We ran SevenNet-l3i5 (machine-learned potential) on K$_{2}$SF$_{2}$Cl$_{4}$ (I4/mmm, No. 139) and found that its lowest Γ-point phonon frequency excluding acoustic modes (imaginary reported as negative) is -144.7 cm-1.
We ran PBEsol on Zr$_{6}$RuSi$_{2}$ (P-62m, No. 189) and found that its lowest Γ-point phonon frequency excluding acoustic modes (imaginary reported as negative) is 109.3 cm-1.
We ran SevenNet-l3i5 (machine-learned potential) on Hf$_{2}$PdO (Cmcm, No. 63) and found that its lowest Γ-point phonon frequency excluding acoustic modes (imaginary reported as negative) is 34.91 cm-1.
We ran PET-OMAD-S+D3(BJ) (machine-learned potential) on C4H7BrINS2 (Cc) (at 6 GPa) and found that its lowest Γ-point phonon frequency excluding acoustic modes (imaginary reported as negative) is 13.73 cm-1.
We ran MACE-MPA-0 (machine-learned potential) on Ti$_{6}$RuGa$_{2}$ (P-62m, No. 189) and found that its lowest Γ-point phonon frequency excluding acoustic modes (imaginary reported as negative) is 60.80 cm-1.
We ran PBEsol on pyrite-type MgTe2 (Pa-3) and found that its lowest Γ-point phonon frequency excluding acoustic modes (imaginary reported as negative) is 52.90 cm-1 and its birefringence n$_{∥}$ − n$_{⊥}$ relative to the optic axis is 0.000.
When ordered Mg$_{0.5}$Zn$_{0.5}$PbTe$_{2}$ (Pmm2, No. 25) is calculated with PET-OMAD-S (machine-learned potential), the lowest Γ-point phonon frequency excluding acoustic modes (imaginary reported as negative) is 21.61 cm-1.
We ran MACE-MPA-0 (machine-learned potential) on ScHfCu$_{4}$Ga$_{2}$ (P4/mmm, No. 123) and found that its lowest Γ-point phonon frequency excluding acoustic modes (imaginary reported as negative) is -38.42 cm-1.
We ran HSE06 on C15 LaNi2 (Fd-3m) and found that its lowest Γ-point phonon frequency excluding acoustic modes (imaginary reported as negative) is 88.88 cm-1.
When Mo$_{4}$VCo$_{5}$ (P4/mmm, No. 123) is calculated with MACE-MPA-0 (machine-learned potential), the lowest Γ-point phonon frequency excluding acoustic modes (imaginary reported as negative) is 56.30 cm-1.
We ran PBEsol on Ca$_{2}$Pt$_{4}$AgSb$_{3}$ (P-4m2, No. 115) and found that its lowest Γ-point phonon frequency excluding acoustic modes (imaginary reported as negative) is -50.41 cm-1.
When ordered Ta$_{0.5}$Nb$_{0.5}$As$_{0.5}$P$_{0.5}$ (Cm, No. 8) is calculated with PBEsol, the lowest Γ-point phonon frequency excluding acoustic modes (imaginary reported as negative) is 120.5 cm-1.
When Cr$_{4}$Sn (I4/m, No. 87) is calculated with HSE06, the lowest Γ-point phonon frequency excluding acoustic modes (imaginary reported as negative) is 190.3 cm-1.
We ran HSE06 on In$_{6}$Ga$_{2}$N (Fm-3m, No. 225) and found that its lowest Γ-point phonon frequency excluding acoustic modes (imaginary reported as negative) is -39.14 cm-1.
When MnAu$_{2}$Sn (Fm-3m, No. 225) is calculated with PBEsol, the lowest Γ-point phonon frequency excluding acoustic modes (imaginary reported as negative) is 79.87 cm-1.
When CaNiSi$_{2}$ (Cmcm, No. 63) is calculated with HSE06, the lowest Γ-point phonon frequency excluding acoustic modes (imaginary reported as negative) is 116.8 cm-1.
When SrWNiAs$_{2}$ (I-4m2, No. 119) is calculated with MACE-MPA-0 (machine-learned potential), the lowest Γ-point phonon frequency excluding acoustic modes (imaginary reported as negative) is 63.56 cm-1.
We ran MACE-MPA-0 (machine-learned potential) on MoAu$_{8}$ (I4/mmm, No. 139) (remark: doubtful: it relaxed to a cell whose proportions differ from the given one's by over 8%) and found that its lowest Γ-point phonon frequency excluding acoustic modes (imaginary reported as negative) is 56.18 cm-1.
We ran PET-OMat-S (machine-learned potential) on L10 FePd (P4/mmm) and found that its lowest Γ-point phonon frequency excluding acoustic modes (imaginary reported as negative) is 193.8 cm-1.
When Zn$_{4}$Ag$_{4}$Bi$_{3}$Sb (I4mm, No. 107) is calculated with PET-OMAD-S (machine-learned potential), the lowest Γ-point phonon frequency excluding acoustic modes (imaginary reported as negative) is 33.00 cm-1.
We ran PET-MAD-S 1.6 (machine-learned potential) on CsNa$_{2}$NbO$_{4}$ (I-42m, No. 121) and found that its lowest Γ-point phonon frequency excluding acoustic modes (imaginary reported as negative) is 88.69 cm-1.
When hcp nickel (-2% biaxial strain in the (10-10) plane) is calculated with MACE-MPA-0 (machine-learned potential), the lowest Γ-point phonon frequency excluding acoustic modes (imaginary reported as negative) is 141.6 cm-1.
When LaCu$_{4}$In (Cmmm, No. 65) is calculated with PET-OMat-S (machine-learned potential), the lowest Γ-point phonon frequency excluding acoustic modes (imaginary reported as negative) is 65.86 cm-1.
When ordered Sn$_{0.5}$Ge$_{0.5}$Si$_{2}$N$_{4}$ (Pm, No. 6) is calculated with PET-MAD-S 1.6+D3(BJ) (machine-learned potential), the lowest Γ-point phonon frequency excluding acoustic modes (imaginary reported as negative) is 91.94 cm-1.